| formula | system | functional | calculated smallest direct gap [eV] |
|---|---|---|---|
| InSe (indium selenide) | two-dimensional crystal, uniaxial Δa/a_0 = +1.6% at fixed transverse dimensions, with a the shortest lattice vector | PBE0@PBE | 2.776 |